Simulation summary

Task: estimate the PBEsol result for Ca2MnNi4Ge3 [C222, orthorhombic] (remark: not the ground state).
Answer: electronic DOS in a window of about ±0.4 eV centered on the Fermi energy 0.710 states/eV per atom, spin polarisation near the Fermi level -4.60 % and largest atomic spin magnetic moment 3.302 μ_B